Calculated properties

Formula  Symmetry  Case  Method  Result
bismuth oxyselenide  I4/mmm  -0.8% uniaxial strain along [100]  revPBE0  calculated smallest direct gap 2.902 eV
barium titanium selenide  I4/mcm  on the lattice of BaZrSe3  r2SCAN meta-GGA  mean distance to the nearest neighbour 2.789 Å; mean distance from the Ti site to its 6 nearest neighbours 2.641 Å